the reactant complex of the gas-phase reaction Hf(CH3)2Cp2 + HOSiH2OSiH2OH → Hf(OSiH2OSiH2OH)(CH3)2Cp + CpH (singlet; path: direct proton transfer from the second OH; second reactant: a molecular model of a pair of neighbouring silanols; surface modeled: silica) was studied in ωB97X-D3(BJ), where its MBO(H–C) for the bond formed during the reaction equals 0.00, its r_H–O (bond formed during the reaction) equals 2.07 Å and its MBO(H–O) for the bond formed during the reaction equals 0.04.